[rev-vdW-DF2] NbW₂SnS₈ (No. 187): lattice parameter a = 3.312 angstrom, unit cell dimension c = 24.39 angstrom
[HSE06@PBE] SnGeO2 (P4/nmm), neutral O vacancy (next to 4 Ge), 32-atom cell (remark: doubtful): computed largest energy gap near the Fermi level = 0.502 eV
[MACE-MPA-0 (machine-learned potential)] NaYBi (No. 139): single-crystal elastic constant C44 = 17.42 GPa
[PBE] AgFeAs (No. 129): E_form = 0.03 eV atom⁻¹
[PBE] HfTaC2 (P4/mmm), (110) surface, 6.8 Å film: workfunction = 3.17 eV
[PBE0@PBE] rhombohedral perovskite cesium tribromogermanate(112̄0) surface, 4.0 Å film: computed smallest valence-to-conduction band gap at the same k-point = 4.527 eV
[PBE] TiMoAl₆ (No. 12), Pb substitutional on Mo (Pb_Mo), 1 in 6 (remark: doubtful: it includes the strain energy of another functional's geometry): ΔE_sub = 4.40 eV
[PBE+D3(BJ)] MoReS₄ (No. 12): volume per atom = 17.0 A^3/atom
[r2SCAN+rVV10] NbWMoSi₆ (No. 42): electronic DOS in a window of about ±0.4 eV centered on the Fermi energy = 0.246 states/eV per atom
[PET-OMat-S (machine-learned potential)] TaNb2CN2 (Immm), (010) surface, 6.6 Å film: surface energy = 1.01 J m-2
[GW (G0W0 from PBEsol)] Li₂NbBiO₆ (No. 146): computed bandgap = 2.61 eV
[PBE] CoFe, (100) film, about 8 Å thick, with Pt for the outermost Fe: workfunction = 4.89 eV
[PBEsol] Ga4AlN5 (I-4), (100) surface, 7.1 Å film: ionization potential = 5.77 eV
[PBEsol] β-trisilicon tetranitride(0001) surface, 4.4 Å film: surface energy = 3.03 J m-2 [experiment: Si3N4 (phase not stated): mean surface energy = 1.8 J/m² (clean powder surface)]
[LDA] cobalt metastannate (No. 148): computed bandgap = 0.00 eV
[PBEsol] tantalum(IV) carbide(101̄0) surface (No. 186), 14.7 Å film: surface energy = 2.27 J m-2 [experiment: TaC (phase not stated): mean surface energy = 1.29 J/m² (1373 K)]
[AM05] CSi₄ (No. 12): electronic DOS in a window of about ±0.4 eV centered on the Fermi energy = 0.105 states/eV per atom
[PBEsol] RuNiAl₄ (No. 166), Co substitutional on Ru (Co_Ru), 1 in 4: ΔE_sub = -0.06 eV
[PBE] ZrTiN₂(1 1 0) surface (No. 123), 6.7 Å film: workfunction = 2.45 eV
[PBEsol] WRuO4 (P-421m): electronic DOS in a window of about ±0.4 eV centered on the Fermi energy = 0.285 states/eV per atom
[MACE-MPA-0 (machine-learned potential)] LaGa2 (Cmmm), neutral O interstitial, under -2.4% of biaxial strain in the (11-20) plane, 24-atom cell, Ga-rich: formation enthalpy = -3.87 eV
[PET-OMat-S (machine-learned potential)] Co₆Pd (No. 12): lowest zone-center optical phonon frequency (negative if imaginary) = 117.9 cm⁻¹
[PBE] B2 NiAl (Pm-3m), (110) surface, 18.4 Å film: surface energy = 1.59 J m-2
[PBEsol] fcc palladium(1 1 1) surface, 13.4 Å film: surface energy = 1.76 J m-2 [experiment: Pd (fcc, Fm-3m): mean surface energy = 2.1 J/m²]
[HSE06@PBE] Al₃As₂Sb(112̄0) surface (No. 156), 6.2 Å film: computed smallest valence-to-conduction band gap at the same k-point = 0.703 eV
[r2SCAN] IrWO₅ (No. 38) (remark: doubtful: it includes the strain energy of another functional's geometry): E_form = -1.49 eV atom⁻¹
[PBE] ramsdellite manganese(IV) oxide(0 0 1) surface, 6.9 Å film (remark: not the ground state): maximum atom-resolved spin moment = 3.022 μB
[r2SCAN] Hf2CN (P-3m1): computed bandgap = 0.00 eV
[WC] GeSi₂C₂Sn(1 0 0) surface (No. 119), 3.5 Å film: electron affinity = 3.73 eV
[HSE06@PBE] InAlN₂(1 0 0) surface (No. 33), 8.6 Å film: computed smallest valence-to-conduction band gap at the same k-point = 2.194 eV [experiment: Al0.5In0.5N (alloy, wurtzite, P63mc): optical gap = 2.56 eV (film, sputtered on sapphire, degenerate n-type 10^20-10^21 cm-3, Burstein-Moss shifted)]
[PBE] Hf₃W₃C₅N (No. 157): computed bandgap = 0.00 eV
[PBE] NbWMo (Fmm2), (010) surface, 9.0 Å film: electronic DOS in a window of about ±0.2 eV centered on the Fermi energy = 0.716 states/eV per atom